Computed values

α-cristobalite SiO2(101) with a single-silanol surface concentration of 4.9 × 10¹⁴ cm⁻², reaction O-BMe2* + NH3 → O-BMe(NH2)* + CH4 (co-reactant's ligand exchange; following O-H* + BMe3 → O-BMe2* + CH4; the grafted B is bonded to one O of the surface), 1.63 nm² cell; r2SCAN+rVV10; lower bound on the transition state's imaginary frequency 765 cm-1
otherwise saturated H/Si(110) surface, reaction GeCl3* + H* → GeCl2* + HCl(g) (elimination from an adsorbed fragment; the group's Cl leaves with the other site's H) at two bonded surface atoms (Si-GeCl3 and Si-H), 1.25 nm² cell; r2SCAN+rVV10 (remark: the saddle may be that of another motion; so low a frequency is only rough); lower bound on the transition state's imaginary frequency 25 cm-1